| Formula | Case | Theory | Remark | E(+2/+1) − EV in terms of the 4H-SiC valence band edge [eV] |
|---|---|---|---|---|
| C interstitial near the nitrided SiO2/4H-SiC interface on the polar faces | 2.2 Å into the amorphous SiO2 from interface 2, the C face, (000-1), of 4H-SiC against nitrided SiO2, bonded to 1 O + 1 Si at charge +2, bonded to 1 O + 2 Si at charge -2 | r²SCAN | one site in one model; a metastable level in HSE06; includes a wider rearrangement of the stack; not converged with the cell's size; the same calculation in HSE06 missed its lab check | 0.99 |